Calculated properties

formula & system & functional & remark & core-level Zr 3d5/2 binding-energy shift (relative to the substrate's own line) [eV] \\
\hline
hydroxylated ($\bar{1}$11) surface of monoclinic ZrO$_{2}$ with 4.5 bridging OH groups per nm² & Zr atom (in C4H11N2Zr; bonded to 2 N and C, and to 2 O of the surface) of the adsorbed product of the step O-Zr(NMe2)3* → O-Zr(NMe2)(NMeCH2)* + HNMe2 (earlier: Zr(NMe2)4 binds at O-H and loses NMe2 as HNMe2), coverage = 0.75/nm2 & HSE06 ΔSCF on r²SCAN+rVV10 geometries & its lab check passed, but had no case like this; the product may have lower forms; less sure for a transition metal in a compound & -1.15 \\